Simulation summary

Task: estimate the LAK on r2SCAN geometries result for a Ga atom (neighbours O at 1.83, 1.89 and 1.94 Å; nearest metal Zn at 2.87 Å; 1.92 Å from the defect) with the most spin in its sphere at an O vacancy holding one H (charge 0; as H on metal; the missing O was bonded to 1 Ga and 2 Zn; nearest metals Ga at 1.9 Å, Zn at 1.9 Å, Zn at 2.2 Å, Zn at 3.4 Å and Ga at 3.8 Å) in am-InGaZnO<sub>4</sub> (remark: a learned potential made the glass; it may ionize in a larger cell; this form is never the stable one in HSE06).
Answer: net s spin on the atom (in its PAW sphere) 0.186 electrons, net p spin on the atom (in its PAW sphere) 0.109 electrons and net d spin on the atom (in its PAW sphere) -0.005 electrons

Q: What does DFT-r2SCAN give for an H atom (neighbours In at 1.88 Å (which has 4 O), In at 2.01 Å (5 O), In at 2.15 Å (5 O); nearest O at 2.45 and 2.54 Å) at an O vacancy with one H 3.5 Å away (charge 0; as H on metal; the missing O was bonded to 3 In; the metals nearest to the vacant site are In at 2.0 Å, In at 2.3 Å, In at 2.5 Å, In at 2.8 Å and Zn at 3.4 Å) in In-Ga-Zn oxide (amorphous, 5:1:6 metal atomic ratio) (remark: a learned potential made the glass; it may ionize in a larger cell; this form is never the stable one in HSE06)?
A: The net s spin on the atom (in its PAW sphere) is 0.006 electrons.

Task: estimate the LAK on r2SCAN geometries result for a Ga atom (neighbours O at 1.83, 1.85 and 1.93 Å; nearest metal Zn at 2.96 Å; 1.9 Å from the defect) with the most spin in its sphere at an O vacancy holding one H (charge 0; as H on metal; the missing O was bonded to 2 Ga and 1 Zn; nearest metals Ga at 1.7 Å, Ga at 1.9 Å, Zn at 2.0 Å, Zn at 3.1 Å and Ga at 3.3 Å) in amorphous Ga-Zn oxide (Ga:Zn = 2:1) (remark: a learned potential made the glass; it may ionize in a larger cell; this form is never the stable one in HSE06).
Answer: net s spin on the atom (in its PAW sphere) 0.155 electrons, net p spin on the atom (in its PAW sphere) 0.127 electrons and net d spin on the atom (in its PAW sphere) 0.003 electrons

Task: estimate the DFT-r2SCAN result for an In atom (neighbours O at 2.08, 2.12, 2.19, 2.21, 2.21 and 2.45 Å; nearest metal Ga at 3.28 Å; 5.79 Å from the defect) at an O vacancy holding one H (charge 0; as H on metal; the missing O was bonded to 1 In and 2 Ga; nearest metals Ga at 1.7 Å, Ga at 1.9 Å, Ga at 3.0 Å, Ga at 3.2 Å and In at 3.3 Å) in amorphous InGaO_x (In/Ga = 1/2) (remark: a learned potential made the glass; it may ionize in a larger cell; this form is never the stable one in HSE06).
Answer: net s spin on the atom (in its PAW sphere) 0.004 electrons, net p spin on the atom (in its PAW sphere) 0.001 electrons and net d spin on the atom (in its PAW sphere) 0.001 electrons